DFT results

Formula & System & Theory & Remark & Arrhenius activation energy of molecular desorption (250 °C) [eV] & Log10 of the rate constant of molecular desorption in s⁻¹ (150 °C) & Log10 of the rate constant of molecular desorption in s⁻¹ (250 °C) & Log10 of the rate constant of molecular desorption in s⁻¹ (350 °C) & Log10 of the rate constant of molecular desorption in s⁻¹ (450 °C) \\
\hline
SiOCH, modeled as methylated amorphous SiO$_2$ with 2.8 Si-CH$_3$ and 1.4 OH per nm² & acetone adsorbed, 1.45 nm² supercell & transition-state theory on rev-vdW-DF2//r2SCAN+rVV10 & not checked against measurements; one patch of a glass that a learned potential made; the slab may have a lower form & 0.68 & 8.7 & 10.2 & 11.3 & 12.0 \\